Simulation summary

DFT (r2SCAN) run on RbVO₂(SeO₄)·3H₂O (P2₁) finished: 4p-projected electron count per Rb site in the occupied bands = 6.0, occupied Rb 4p band center relative to the valence band maximum = -7.63 eV, 3d-projected electron count per V site in the occupied bands = 2.9, occupied V 3d band center relative to the valence band maximum = -2.61 eV, 1s-projected electron count per H site in the occupied bands = 0.4, occupied H 1s band center relative to the valence band maximum = -6.36 eV
DFT (r2SCAN) run on Au₅In₄Al (P1) finished: electric field gradient V_zz at Al = 1.79 ×10²¹ V/m², asymmetry parameter η of the Al EFG tensor = 0.86, size of the Al NMR quadrupolar coupling C_Q = 6.33 MHz, highest pure quadrupole resonance frequency of aluminum = 1.71 MHz
DFT (r2SCAN) run on ScFe₄P₁₂ (Im-3), 57Fe Mössbauer spectrum finished: Fe Mössbauer shift δ (w.r.t. alpha-Fe) = -0.03 mm/s, quadrupole splitting (QS) at the Fe site = 0.85 mm/s, electric field gradient V_zz at Fe = 5.13 ×10²¹ V/m², asymmetry parameter η of the Fe EFG tensor = 0.00
DFT (r2SCAN) run on Ti2MoCo (P4/mmm) finished: partial DOS of Ti 3d states at E_F per eV and Ti atom = 0.50, partial DOS of Mo 4d states at E_F per eV and Mo atom = 0.79, partial DOS of Co 3d states at E_F per eV and Co atom = 0.40
DFT (r2SCAN) run on Ba₂CaPt₇B₂ (R-3m) finished: shear modulus μ = 54.1 GPa, Young modulus = 143 GPa, negative ratio of transverse to axial strain = 0.32, calculated density = 13.2 g/cm³, incompressibility K = 130 GPa, universal anisotropy index A^U = 0.42
r²SCAN+rVV10 run on C₂₆H₂₆N₂O₃S (P1) finished: electron band mass = 12.00 m0
r²SCAN+U run on MgMn₂GaO₆ (P1) finished: 2p-projected electron count per O site in the occupied bands = 5.1, occupied O 2p band centre relative to E_F = -3.93 eV
r²SCAN+rVV10 run on Rb2Na2CeS4 (C2/m) finished: formation energy from the elements = -1.6 eV atom⁻¹
r²SCAN shifted to the HSE06 gap run on K₃Sb₄O₁₀(BO₃) (P-1) finished: long-wavelength refractive index = 1.74, optical permittivity ε_opt = 3.01, index of refraction n for 589 nm light = 1.76, long-wavelength birefringence = 0.018, optical anisotropy Δn (589 nm) = 0.019, Abbe number = 42
r²SCAN+rVV10 shifted to the HSE06 gap run on Cs₄ICl₃ (Cmmm) finished: a-axis refractive index at 589 nm = 1.65, real part of the refractive index for E ∥ b at 589 nm = 1.64, refractive index along the c axis at 589 nm = 1.64
r²SCAN+U run on Sr2MnRhO6 (I4/m) finished: local magnetic moment on Mn = 2.64 Bohr magnetons, local magnetic moment on Rh = 0.57 Bohr magnetons
DFT (r2SCAN) run on LaPdSn5 (P4/mmm) finished: R at λ = 450 nm = 64 %, R at λ = 550 nm = 68 %, R at λ = 633 nm = 70 %, R at λ = 650 nm = 70 %
DFT (r2SCAN) run on Pd₂Ag₂Au₇ (Immm) finished: 4d-projected electron count per Pd site in the occupied bands = 9.5, occupied Pd 4d band centre relative to E_F = -2.14 eV, 4d-projected electron count per Ag site in the occupied bands = 9.9, occupied Ag 4d band centre relative to E_F = -4.45 eV, 5d-projected electron count per Au site in the occupied bands = 9.8, occupied Au 5d band centre relative to E_F = -3.98 eV
DFT (r2SCAN) run on perovskite CaRhO₃ finished: d_NN(Rh–O) = 1.99 Å, d_NN(Ca–O) = 2.27 Å
hybrid DFT (HSE06) run on CuMg₂InSe₄ (Cm) finished: computed E_g (direct) = 1.03 eV, computed fundamental gap including spin–orbit effects = 1.01 eV, computed direct gap E_g,dir with spin-orbit coupling included = 1.01 eV
DFT (r2SCAN) run on MnNi₅Rh₂ (Pbam) finished: partial DOS of Mn 3d states at E_F per eV and Mn atom = 0.45, partial DOS of Ni 3d states at E_F per eV and Ni atom = 1.01, partial DOS of Rh 4d states at E_F per eV and Rh atom = 1.03
hybrid DFT (HSE06) run on CsVSbI₆ (P312) finished: size of the largest magnetic moment inside any vanadium atomic sphere = 2.69 Bohr magnetons
r²SCAN+rVV10 run on SrCuVTe₃ (P2₁/m) finished: 5p-projected electron count per Te site in the occupied bands = 4.9, occupied Te 5p band centre relative to E_F = -2.77 eV
r²SCAN+U run on SrGe₂VO₇ (C2) finished: E_VBM − E_VBM(opposite spin) = 0.98 eV, conduction band edge splitting ΔE_c between spin channels = 0.83 eV
DFT (r2SCAN) run on ScZrZn4 (Immm) (remark: metallic, and in good metals electrons carry most of the heat) finished: B/G = 1.49, v_l = 5.37 km/s, shear wave velocity = 3.20 km/s, average sound speed v_avg = 3.54 km/s, T_Debye = 409 K, minimum lattice thermal conductivity = 0.99 W/mK
DFT (r2SCAN) run on La2Pt4CuSi3 (P-4m2) finished: 3d-projected electron count per Cu site in the occupied bands = 9.7, occupied Cu 3d band centre relative to E_F = -2.79 eV, 3p-projected electron count per Si site in the occupied bands = 2.9, occupied Si 3p band centre relative to E_F = -3.86 eV
r²SCAN+rVV10 run on Tl₂AgNp₃S₈ (Cm) finished: mean Bader effective charge Q_B of Tl = 0.66 e, mean Bader effective charge Q_B of Ag = 0.55 e, mean Bader effective charge Q_B of Np = 2.03 e, mean Bader effective charge Q_B of S = -0.99 e
r²SCAN+rVV10 run on Tl9SmTe6 (I4/m) finished: bulk modulus B = 31 GPa
r²SCAN+rVV10 run on La₂YTe₄ (I-42d) finished: worst-axis ρ_0λ = 30.4 ×10⁻¹⁶ Ω m²